First-principles data

1. CdMg2Se3 in Cc, point defect V_Mg, 4a site at x = 0, y = 0.08, z = 0, growth conditions giving the lowest defect formation energy: r²SCAN+rVV10 with HSE06 band edges formation energy with Fermi level at valence band top (charge +4) 1.92 eV, formation energy with Fermi level at valence band top (charge +3) 1.23 eV, formation energy with Fermi level at valence band top (charge +2) 1.12 eV, formation energy with Fermi level at valence band top (charge 0) 2.70 eV, formation energy with Fermi level at valence band top (charge -1) 3.25 eV, formation energy with Fermi level at valence band top (charge -2) 5.03 eV
2. B2BaSe6 in Cmce, point defect Sb_Se, Wyckoff position 16g (0.21, 0.19, 0.59): r²SCAN with HSE06 band edges zero phonon line (electron capture at charge 0) 1.40 eV, relaxation energy (electron capture at charge 0) 0.50 eV, mean phonon energy (electron capture at charge 0) 24 meV, lower bound on the Huang Rhys factor (electron capture at charge 0) 20.6, classical barrier to nonradiative capture (electron capture at charge 0) 0.41 eV, emission peak if radiative (electron capture at charge 0) 0.90 eV
3. CdZn4Se5 in I-4m2, (001) surface, ending in half a plane of Zn over Se, Zn, Se, Zn, Se and Zn, from the bulk band edges: r2SCAN ionization potential 5.66 eV
4. LN-type zinc metastannate, point defect Al_Zn: r²SCAN with HSE06 band edges transition level above valence band (+1/0) 3.13 eV, transition level below conduction band (+1/0) 0.01 eV